We ran r2SCAN+rVV10 on a (111)-oriented thallous thiocarbonate surface (space group Cmcm) and found that its E$_{surf}$ is 0.26 J m⁻².
When Re$_{4}$V$_{5}$S (space group Cmcm) is calculated with GGA-PBEsol, the average surface energy of the equilibrium crystal shape is 2.45 J m⁻², the area fraction of the dominant facet family in the Wulff shape is 44 %, the flatness of the minimum-surface-energy crystal shape is 1.84, the elongation of the equilibrium crystal shape is 1.05, the degree of sphericity of the equilibrium crystal habit is 0.85 and the energy of formation of a 5 nm nanocrystal is -0.158 eV per atom.
We ran r2SCAN+rVV10 on SnAg$_{2}$Cl$_{4}$ (space group I4/mmm) and found that its theoretical smallest direct band-gap energy E$_{g}$,dir is 1.61 eV.
When Tl2NbSe2 (space group R3m) is calculated with r2SCAN+rVV10, the net spin moment is 0.00 μB per atom.